Benchmark for LaRh5 (P6/mmm)

### Band gap
| source | value | notes |
|---|---|---|
| lab | 0 eV | a metal, no gap |
| vdW-DF2 | 0.00 eV | calculated |
| DFT-LDA | 0.00 eV | calculated |
| r2SCAN meta-GGA | 0.00 eV | calculated |
| LAK | 0.00 eV | calculated |
| DFT (PBEsol) | 0.00 eV | calculated |